DFT results

When melt-quenched amorphous Si$_{0.52}$N$_{0.38}$O$_{0.1}$ (2.454 g/cm3) is calculated with r2SCAN+rVV10 (remark: a learned potential made the glass), the pressure in the simulation cell is -3.7 GPa. We ran r2SCAN+rVV10 on melt-quenched amorphous silicon-carbon-hydrogen (38 at.% Si, 27 at.% C and 35 at.% H, 2.136 g/cm3) (remark: a learned potential made the glass; the alloy has partly unmixed) and found that its pressure in the simulation cell is -0.3 GPa. We ran r2SCAN+rVV10 on melt-quenched amorphous B$_{0.68}$C$_{0.32}$ (1.972 g/cm3) (remark: a learned potential made the glass) and found that its pressure in the simulation cell is -5.3 GPa. We ran r2SCAN+rVV10 on melt-quenched amorphous silicon-boron-hydrogen (38 at.% Si, 37 at.% B and 25 at.% H, 2.259 g/cm3) (remark: a learned potential made the glass) and found that its pressure in the simulation cell is 6.3 GPa. We ran r2SCAN+rVV10 on melt-quenched amorphous boron-nitrogen-hydrogen (37 at.% B, 32 at.% N and 31 at.% H, 2.405 g/cm3) (remark: a learned potential made the glass; the glass is under strong stress) and found that its pressure in the simulation cell is 12.5 GPa. When melt-quenched amorphous Si$_6$CH$_3$ (1.992 g/cm3) is calculated with r2SCAN+rVV10 (remark: a learned potential made the glass; the alloy has partly unmixed), the pressure in the simulation cell is 0.0 GPa. When melt-quenched amorphous silicon-carbon-hydrogen (9 at.% Si, 59 at.% C and 32 at.% H, 2.151 g/cm3) is calculated with r2SCAN+rVV10 (remark: a learned potential made the glass), the pressure in the simulation cell is 6.3 GPa. We ran r2SCAN+rVV10 on melt-quenched amorphous silicon-nitrogen-hydrogen (45 at.% Si, 27 at.% N and 28 at.% H, 1.981 g/cm3) (remark: a learned potential made the glass) and found that its pressure in the simulation cell is -1.6 GPa. We ran r2SCAN+rVV10 on melt-quenched amorphous boron-carbon-hydrogen (10 at.% B, 64 at.% C and 26 at.% H, 2.076 g/cm3) (remark: a learned potential made the glass) and found that its pressure in the simulation cell is 5.3 GPa. When melt-quenched amorphous silicon-nitrogen-hydrogen (60 at.% Si, 13 at.% N and 27 at.% H, 1.966 g/cm3) is calculated with r2SCAN+rVV10 (remark: a learned potential made the glass), the pressure in the simulation cell is -1.4 GPa. We ran r2SCAN+rVV10 on melt-quenched amorphous boron-carbon-hydrogen (40 at.% B, 55 at.% C and 5 at.% H, 2.944 g/cm3) (remark: a learned potential made the glass; the glass is under strong stress) and found that its pressure in the simulation cell is 20.4 GPa. When amorphous Si76H24 at 2.129 g/cm³ is calculated with r2SCAN+rVV10 (remark: a learned potential made the glass), the pressure in the simulation cell is 1.7 GPa. We ran r2SCAN+rVV10 on melt-quenched amorphous silicon-carbon-nitrogen-hydrogen (30 at.% Si, 41 at.% C, 9 at.% N and 20 at.% H, 2.098 g/cm3) (remark: a learned potential made the glass) and found that its pressure in the simulation cell is -2.5 GPa. When melt-quenched amorphous silicon-boron-nitrogen-hydrogen (15 at.% Si, 17 at.% B, 38 at.% N and 30 at.% H, 1.950 g/cm3) is calculated with r2SCAN+rVV10 (remark: a learned potential made the glass), the pressure in the simulation cell is -0.3 GPa. We ran r2SCAN+rVV10 on melt-quenched amorphous silicon-carbon-hydrogen (13 at.% Si, 76 at.% C and 11 at.% H, 2.265 g/cm3) (remark: a learned potential made the glass) and found that its pressure in the simulation cell is -1.0 GPa. When melt-quenched amorphous silicon-boron-carbon-hydrogen (15 at.% Si, 10 at.% B, 43 at.% C and 32 at.% H, 2.327 g/cm3) is calculated with r2SCAN+rVV10 (remark: a learned potential made the glass), the pressure in the simulation cell is 7.2 GPa. When melt-quenched amorphous silicon-carbon-nitrogen-hydrogen (21 at.% Si, 45 at.% C, 26 at.% N and 8 at.% H, 2.887 g/cm3) is calculated with r2SCAN+rVV10 (remark: a learned potential made the glass; the alloy has partly unmixed), the pressure in the simulation cell is 7.5 GPa. When melt-quenched amorphous boron-nitrogen-hydrogen (49 at.% B, 21 at.% N and 30 at.% H, 2.651 g/cm3) is calculated with r2SCAN+rVV10 (remark: a learned potential made the glass; the glass is under strong stress), the pressure in the simulation cell is 30.1 GPa. We ran r2SCAN+rVV10 on melt-quenched amorphous Si$_{0.92}$O$_{0.08}$ (2.261 g/cm3) (remark: a learned potential made the glass) and found that its pressure in the simulation cell is -0.9 GPa. When melt-quenched amorphous silicon-nitrogen-hydrogen (57 at.% Si, 17 at.% N and 26 at.% H, 2.243 g/cm3) is calculated with r2SCAN+rVV10 (remark: a learned potential made the glass), the pressure in the simulation cell is 2.2 GPa. When melt-quenched amorphous Si$_{0.62}$H$_{0.24}$N$_{0.07}$O$_{0.07}$ (2.322 g/cm3) is calculated with r2SCAN+rVV10 (remark: a learned potential made the glass), the pressure in the simulation cell is 4.5 GPa. We ran r2SCAN+rVV10 on amorphous C85Si15 at 2.106 g/cm³ (remark: a learned potential made the glass) and found that its pressure in the simulation cell is -3.8 GPa. We ran r2SCAN+rVV10 on melt-quenched amorphous C-Si-B-N (35 at.% Si, 11 at.% B and 8 at.% N, balance C, 2.866 g/cm3) (remark: a learned potential made the glass) and found that its pressure in the simulation cell is -1.7 GPa. We ran r2SCAN+rVV10 on melt-quenched amorphous silicon-nitrogen-hydrogen (68 at.% Si, 12 at.% N and 20 at.% H, 2.412 g/cm3) (remark: a learned potential made the glass) and found that its pressure in the simulation cell is 3.9 GPa. We ran r2SCAN+rVV10 on melt-quenched amorphous silicon-carbon-hydrogen (85 at.% Si, 7 at.% C and 8 at.% H, 2.114 g/cm3) (remark: a learned potential made the glass) and found that its pressure in the simulation cell is -2.6 GPa. We ran r2SCAN+rVV10 on melt-quenched amorphous silicon-boron-hydrogen (71 at.% Si, 5 at.% B and 24 at.% H, 1.995 g/cm3) (remark: a learned potential made the glass; the alloy has partly unmixed) and found that its pressure in the simulation cell is -0.2 GPa. We ran r2SCAN+rVV10 on melt-quenched amorphous Si-B (36 at.% B, balance Si, 2.424 g/cm3) (remark: a learned potential made the glass) and found that its pressure in the simulation cell is 0.2 GPa. We ran r2SCAN+rVV10 on melt-quenched amorphous carbon-hydrogen (78 at.% C and 22 at.% H, 2.661 g/cm3) (remark: a learned potential made the glass; the glass is under strong stress) and found that its pressure in the simulation cell is 13.7 GPa. We ran r2SCAN+rVV10 on amorphous Si64C26N10 at 2.417 g/cm³ (remark: a learned potential made the glass) and found that its pressure in the simulation cell is -5.0 GPa.